{"compound": "S substituting for Al at the coincidence interface of NiAl(110) with Ta-terminated WC-type TaN(0001)", "system": "one solute atom per 1.51 nm², matched at 13:20 surface cells, rotated by 16.1°, TaN strained by 1.5% and -0.6%", "method": "r²SCAN", "remark": "this method missed its lab check; an idealized interface, with no sites tried inside the TaN; the host has moments that may be an artifact; the conductor would break within itself first", "free-surface minus interface segregation energy per solute atom (Rice-Wang, negative = embrittling), with the solute on the TaN fracture surface [eV]": -2.13, "change in work of separation per unit area, solute on the TaN fracture surface [J m⁻²]": -0.23}
{"compound": "W substituting for Al at the Σ5 (310)[001] symmetric tilt grain boundary in CsCl-type RhAl", "system": "one solute atom per 0.84 nm²", "method": "RPBE", "remark": "not checked against measurements", "Rice-Wang change in cleavage work per impurity atom (negative when embrittling), impurity left in place on cleavage [eV]": 0.63}
{"compound": "B at the coincidence interface of Ir(111) with Al-terminated α-Al2O3(0001)", "system": "one solute atom per 0.77 nm², matched at 3:1 surface cells, rotated by 30°, Al2O3 strained by -1.1% and -1.1%", "method": "RPBE", "remark": "the same calculation in r2SCAN missed its lab check; an idealized interface, with no sites tried inside the Al2O3; the cell's two interfaces act on each other across the thin layer", "Rice-Wang embrittlement energy per solute atom, signed negative for embrittlers and positive for cohesion enhancers, solute ending up on the Ir fracture surface [eV]": 0.28}
{"compound": "Ru substituting for Ti at the (131) twin boundary in C54 TiSi2", "system": "one solute atom per 0.73 nm², with a the shortest axis and c the longest", "method": "r²SCAN", "remark": "not checked against measurements", "Rice-Wang change in work of separation per solute atom, solute at its most stable site on either fracture surface (negative if embrittling) [eV]": -0.68, "ΔW_sep (solute at its lowest-energy fracture-surface site) [J m⁻²]": -0.15, "free surface segregation energy E_seg (bulk TiSi2 substitutional reference, solute in its lowest-energy site on either fracture surface, exothermic negative) [eV]": -0.94}
{"compound": "F at the coincidence interface of Mo(110) with Ti-terminated TiN(111)", "system": "one solute atom per 0.98 nm², matched at 14:13 surface cells, rotated by 0.8°, TiN strained by 0.2% and -2.7%", "method": "PBEsol", "remark": "the same calculation in r2SCAN missed its lab check; an idealized interface, with no sites tried inside the TiN", "Rice-Wang embrittlement energy per solute atom, signed negative for embrittlers and positive for cohesion enhancers, solute ending up on the Mo fracture surface [eV]": -2.41}
{"compound": "Cu segregated at the Σ9 (114)[1-10] symmetric tilt grain boundary in bcc Mo", "system": "solute coverage of one atom per 0.84 nm²", "method": "r²SCAN", "remark": "only its sign was checked against measurements", "Rice-Wang change in work of separation per solute atom, solute at its most stable site on either fracture surface (negative if embrittling) [eV]": -0.59, "ΔW_sep (solute at its lowest-energy fracture-surface site) [J m⁻²]": -0.11}
{"compound": "P-doped Rh Σ5 (210)[001] symmetric tilt grain boundary (fcc)", "system": "solute coverage of one atom per 0.81 nm²", "method": "PBEsol", "remark": "only its sign in r2SCAN was checked against measurements", "Rice-Wang change in work of separation per solute atom, solute at its most stable site on either fracture surface (negative if embrittling) [eV]": -0.72}
{"compound": "manganese impurity at the CSL Σ3 (111)[1-10] symmetric tilt boundary in face-centred cubic copper", "system": "solute coverage of one atom per 0.66 nm²", "method": "PBEsol", "remark": "only its sign in r2SCAN was checked against measurements", "Rice-Wang change in work of separation per solute atom, solute at its most stable site on either fracture surface (negative if embrittling) [eV]": 0.03}
{"compound": "W at the (11-24)[1-100] symmetric tilt grain boundary in hcp Ru", "system": "one solute atom per 0.65 nm²", "method": "PBEsol", "remark": "only its sign in r2SCAN was checked against measurements", "Rice-Wang change in work of separation per solute atom, solute at its most stable site on either fracture surface (negative if embrittling) [eV]": -0.13}
{"compound": "interstitial O at the coincidence interface of RuAl(110) with N-terminated TiN(111)", "system": "one solute per 1.64 nm² of interface, lattice-matched at 13:21 surface cells with a 11.3° twist, mismatch strain of 1.7% and -1.2% taken up by TiN", "method": "RPBE", "remark": "the same calculation in r2SCAN missed its lab check; an idealized interface, with no sites tried inside the TiN", "free-surface minus interface segregation energy per solute atom (Rice-Wang, negative = embrittling), with the solute on the RuAl fracture surface [eV]": -1.81}
{"compound": "Ni at the Cu(111)/TaN(0001) coincidence interface with Ta-terminated WC-type TaN", "system": "one solute per 0.66 nm² of interface, lattice-matched at 4:3 surface cells with a 30° twist, mismatch strain of -0.6% and -0.6% taken up by TaN", "method": "RPBE", "remark": "the same calculation in r2SCAN missed its lab check; an idealized interface, with no sites tried inside the TaN; the conductor would break within itself first", "free-surface minus interface segregation energy per solute atom (Rice-Wang, negative = embrittling), with the solute on the TaN fracture surface [eV]": -0.24}
{"compound": "B substituting for Si at the Σ9 (221)[1-10] symmetric tilt grain boundary in fluorite CoSi2", "system": "one solute atom per 1.27 nm²", "method": "RPBE", "remark": "not checked against measurements", "Rice-Wang change in cleavage work per impurity atom (negative when embrittling), impurity left in place on cleavage [eV]": 0.65}
{"compound": "silicon impurity at the CSL Σ3 (112)[1-10] symmetric tilt boundary in face-centred cubic aluminum", "system": "solute coverage of one atom per 0.78 nm²", "method": "PBEsol", "remark": "only its sign in r2SCAN was checked against measurements", "Rice-Wang change in work of separation per solute atom, solute at its most stable site on either fracture surface (negative if embrittling) [eV]": -0.04}
{"compound": "C at the coincidence interface of Cu(111) with β-Si3N4(0001)", "system": "one solute atom per 0.50 nm², matched at 9:1 surface cells, rotated by 0°, Si3N4 strained by -0.3% and -0.3%", "method": "RPBE", "remark": "the same calculation in r2SCAN missed its lab check; an idealized interface, with no sites tried inside the Si3N4; the conductor would break within itself first; the fracture surfaces are metastable; includes a transfer of charge that parted faces wouldn't have", "free-surface minus interface segregation energy per solute atom (Rice-Wang, negative = embrittling), with the solute on the Si3N4 fracture surface [eV]": -0.51}
{"compound": "Ni-substituting Ru at the [001] symmetric tilt Σ5 (310) grain boundary in CsCl-type NiAl", "system": "solute coverage of one atom per 0.78 nm²", "method": "RPBE", "remark": "not checked against measurements", "Rice-Wang change in cleavage work per impurity atom (negative when embrittling), impurity left in place on cleavage [eV]": 0.53}
{"compound": "interstitial H at the coincidence interface of Si-terminated CoSi2(111) with bcc Ta(110)", "system": "1.22 nm² of interface per solute atom, supercell with 5:8 surface cells, rotation angle 24.7°, in-plane strains in Ta of 0.5% and -1.5%", "method": "PBEsol", "remark": "the same calculation in r2SCAN missed its lab check; an idealized interface, with no sites tried inside the Ta; the conductor would break within itself first", "free-surface minus interface segregation energy per solute atom (Rice-Wang, negative = embrittling), with the solute on the CoSi2 fracture surface [eV]": -0.14}